Simulation summary

LDA gives orthorhombic MoO$_{6}$W [Cmcm, No. 63] an atomic volume of 13.6 Å³ per atom. PBE predicts that a freestanding sheet of NbPdSe$_{6}$Ta has an average nearest-neighbor distance of 2.547 Å, a separation of the outermost nuclei along the surface normal of 3.922 Å, a lattice constant a of 3.399 Å, a unit-cell parameter b of 19.07 Å and an average Se-site bond length (3 nearest neighbors) of 2.612 Å. PBEsol predicts that L10 FePd [P4/mmm, No. 123] (ferromagnetic configuration) has a lattice constant a of 2.665 Å, a lattice parameter c of 3.709 Å, a mass density of 10.22 g/cm3 and an average nearest-neighbor distance of 2.644 Å. Measurements on FePd (L1_0, P4/mmm) find a = 2.73, c = 3.73 Å (small primitive tetragonal cell). r2SCAN gives Ba2BiNbO6 [Amm2] (remark: doubtful) a shortest O–neighbor distance in the first coordination shell of 1.857 Å and a longest O bond length in the first coordination shell of 2.283 Å. r2SCAN predicts that defect chalcopyrite Ga$_{2}$S$_{4}$Zn [I$\bar{4}$, No. 82] ((001) biaxial strain, ε = -2%) has a hole conductivity effective mass (directional harmonic mean) of 0.470 mₑ, an E(ε) − E(0) of 4.293 meV/atom and an avg. in-plane stress (+ = tension) of -1.597 GPa. PET-OMAD-S (machine-learned potential) predicts that rhombohedral AlLaO$_{3}$ [R$\bar{3}$c, No. 167] has an E − E(I4/mcm) of -0.22 meV/atom. PBEsol predicts that trigonal Al$_{3}$As$_{5}$Ga$_{3}$P [P3m1, No. 156] (in the unit cell of In$_{3}$Al$_{3}$PAs$_{5}$) has a hole conductivity effective mass (directional harmonic mean) of 0.092 mₑ. PBE+U predicts that hexagonal EuSi$_{3}$Zn$_{3}$ [P6$_{3}$/mmc, No. 194] has a maximum spin magnetic moment on a single atom of 6.720 μB.